r2SCAN-D4//ωB97X-D3(BJ) run on gas-phase DEA channel AlCl₂(OCH₂CF₃) + e⁻ → AlCl₂⁻ + OCH₂CF₃ (remark: not checked against measurements) finished: thermodynamic threshold (T = 0 K) = 2.70 eV
ωB97M-V/C-PCM//B3LYP-D4 with no outer waters run on aqueous speciation reaction [RuOF₃(OH)(H₂O)] + HF = [RuOF₄(H₂O)] + H₂O (remark: not checked against measurements, and ωB97M-V/SMD's mean absolute error on binding constants is 8.1 log units) finished: decadic logarithm of K_eq at 25 °C = -7.1